DFT results

| formula | symmetry | case | expt. | method | result |
|---|---|---|---|---|---|
| Sr2MgAlN3 (strontium magnesium aluminum nitride) | P2_1, no. 4 | - | - | r²SCAN | ρ 4.28 g cm⁻³; energy relative to the most stable decomposition products 16 meV per atom; E_coh 4.40 eV per atom |
| WNiP2 | P21/m | no spin | - | r²SCAN+rVV10 | ρ 9.40 g cm⁻³; E_coh 5.55 eV per atom; electronic DOS g(E_F) 0.404 per eV per atom |
| Ni2SiO5 | Pm, no. 6 | - | - | r²SCAN+U | ρ 4.05 g cm⁻³; energy relative to the most stable decomposition products 33 meV per atom |
| V3Mn2Fe | Cmmm | - | - | r²SCAN | ρ 6.63 g cm⁻³; energy relative to the most stable decomposition products 7 meV per atom; E_coh 4.37 eV per atom; electronic DOS g(E_F) 0.49 per eV per atom |
| Mn3Al2B3 | Cmcm | - | - | r²SCAN | ρ 5.25 g cm⁻³; energy relative to the most stable decomposition products 12 meV per atom; E_coh 4.79 eV per atom; electronic DOS g(E_F) 0.28 per eV per atom |
| YNiRuIrPdZn | Cm, no. 8 | - | - | r²SCAN | ρ 11.07 g cm⁻³; energy relative to the most stable decomposition products 79 meV per atom; E_coh 5.09 eV per atom; electronic DOS g(E_F) 0.62 per eV per atom |
| ScRuN (scandium ruthenium nitride) | Amm2, no. 38 | - | - | r²SCAN | ρ 7.20 g cm⁻³; energy relative to the most stable decomposition products 236 meV per atom; E_coh 6.25 eV per atom; electronic DOS g(E_F) 0.34 per eV per atom |
| Lu4O5 (lutetium oxide) | C2/m, no. 12 | - | - | r²SCAN+rVV10 | ρ 9.89 g cm⁻³; energy relative to the most stable decomposition products 78 meV per atom; E_coh 7.17 eV per atom |
| MgWAg2 intermetallic | P2/m, no. 10 | - | - | r²SCAN | ρ 10.29 g cm⁻³; energy relative to the most stable decomposition products 61 meV per atom; E_coh 3.91 eV per atom; electronic DOS g(E_F) 0.31 per eV per atom |
| YCo3Ag3 intermetallic | P2_1/m, no. 11 | - | - | r²SCAN | ρ 8.61 g cm⁻³; energy relative to the most stable decomposition products 69 meV per atom; E_coh 3.92 eV per atom; electronic DOS g(E_F) 0.56 per eV per atom |
| Ag2CdGeO4 | P4/nbm, no. 125 | - | - | r²SCAN | ρ 7.01 g cm⁻³; energy relative to the most stable decomposition products 138 meV per atom; E_coh 3.71 eV per atom |
| Ag3Sb | Pm-3m | - | Ag3Sb (dyscrasite): density = 9.74 g/cm³ (natural mineral) | r²SCAN+rVV10 | ρ 9.78 g cm⁻³; E_coh 3.03 eV per atom; electronic DOS g(E_F) 0.276 per eV per atom |
| Al2O2(CO3) | P-1, no. 2 | - | - | r²SCAN+rVV10 | ρ 2.99 g cm⁻³; energy relative to the most stable decomposition products 35 meV per atom; E_coh 6.27 eV per atom |
| Ga2MoO6 (gallium molybdenum oxide) | Pbcn, no. 60 | - | - | r²SCAN | ρ 5.82 g cm⁻³; energy relative to the most stable decomposition products 54 meV per atom; E_coh 5.18 eV per atom |
| VRu2B (vanadium ruthenium boride) | P2_1/m, no. 11 | - | - | r²SCAN | ρ 9.71 g cm⁻³; energy relative to the most stable decomposition products 50 meV per atom; E_coh 6.27 eV per atom |
| K2O (potassium oxide) | I4_1/amd, no. 141 | - | K2O (Fm-3m): cohesive energy = 789 kJ/mol (atomization enthalpy from thermochemical formation enthalpies); K2O (cubic, Fm-3m): density = 2.32 g/cm³ (293 K, listed as specific gravity) | r²SCAN | ρ 1.78 g cm⁻³; energy relative to the most stable decomposition products 89 meV per atom; E_coh 2.59 eV per atom |
| CdMnGeO4 | Pnma | - | - | r²SCAN+U+rVV10 | ρ 5.88 g cm⁻³ |
| VCu2Zn intermetallic | Pmma, no. 51 | - | - | r²SCAN | ρ 8.14 g cm⁻³; energy relative to the most stable decomposition products 18 meV per atom; E_coh 3.53 eV per atom; electronic DOS g(E_F) 0.54 per eV per atom |
| BeTe (beryllium telluride) | P4_2/mnm, no. 136 | - | BeTe (F-43m): cohesive energy = 661 kJ/mol (heats of formation); BeTe (zincblende, F-43m): density = 5.09 g/cm³ (calculated (X-ray) density) | r²SCAN+rVV10 | ρ 4.83 g cm⁻³; E_coh 3.58 eV per atom |
| Rb2Au3In | Pmma | - | - | r²SCAN | ρ 8.38 g cm⁻³; energy relative to the most stable decomposition products -42 meV per atom; E_coh 2.74 eV per atom; electronic DOS g(E_F) 0.10 per eV per atom |
| K4Mg2OsTaO6F6 | P3m1, no. 156 | - | - | r²SCAN+rVV10 | ρ 4.93 g cm⁻³; energy relative to the most stable decomposition products 96 meV per atom; E_coh 5.17 eV per atom |
| MoBe4C3 (molybdenum beryllium carbide) | P6_3/mmc, no. 194 | - | - | r²SCAN | ρ 4.62 g cm⁻³; energy relative to the most stable decomposition products 3 meV per atom; E_coh 5.72 eV per atom |
| Y2SbO5 | I4mm, no. 107 | - | - | r²SCAN+rVV10 | ρ 5.42 g cm⁻³; energy relative to the most stable decomposition products 308 meV per atom; E_coh 6.05 eV per atom; electronic DOS g(E_F) 0.07 per eV per atom |
| Be4SnS4 (beryllium tin sulfide) | P-3m1, no. 164 | - | - | r²SCAN+rVV10 | ρ 2.79 g cm⁻³; energy relative to the most stable decomposition products 232 meV per atom; E_coh 4.35 eV per atom; electronic DOS g(E_F) 0.10 per eV per atom |
| CsSb (cesium antimonide) | P2_1/c, no. 14 | - | CsSb (P212121): density = 4.58 g/cm³ (X-ray) | r²SCAN+rVV10 | ρ 4.60 g cm⁻³; energy relative to the most stable decomposition products -37 meV per atom; E_coh 2.41 eV per atom |
| ZrMoN2 (zirconium molybdenum nitride) | P6_3/mmc, no. 194 | - | - | r²SCAN | ρ 8.20 g cm⁻³; E_coh 6.16 eV per atom; electronic DOS g(E_F) 0.263 per eV per atom |
| BeScON | P3m1, no. 156 | - | - | r²SCAN | ρ 3.63 g cm⁻³; energy relative to the most stable decomposition products 204 meV per atom; E_coh 6.24 eV per atom |
| FeCoP (iron cobalt phosphide) | P-62m, no. 189 | - | - | OFR2 | ρ 7.61 g cm⁻³; electronic DOS g(E_F) 0.21 per eV per atom |
| CaMo3P (calcium molybdenum phosphide) | P-3m1, no. 164 | - | - | r²SCAN | ρ 6.28 g cm⁻³; energy relative to the most stable decomposition products 71 meV per atom; E_coh 4.94 eV per atom; electronic DOS g(E_F) 0.40 per eV per atom |
| Mo2S3 | Fmm2 | - | Mo2S3 (P21/m): density = 5.91 g/cm³ (288 K) | rev-vdW-DF2 | ρ 4.90 g cm⁻³; energy relative to the most stable decomposition products 570 meV per atom; electronic DOS g(E_F) 0.65 per eV per atom |
| Y3NTe3 | Imm2, no. 44 | - | - | r²SCAN+rVV10 | ρ 5.03 g cm⁻³; energy relative to the most stable decomposition products 82 meV per atom; E_coh 5.33 eV per atom |
| PtWCl6 | P-1 | - | - | r²SCAN+rVV10 | ρ 4.84 g cm⁻³; energy relative to the most stable decomposition products 100 meV per atom; E_coh 3.68 eV per atom |